First-principles data

According to PET-OMat-S (machine-learned potential), InScNP (P3m1, #156) has a bulk modulus of 88 GPa. According to rVV10, Zr2SSe2Te (P3m1, #156) has a bulk modulus of 35 GPa.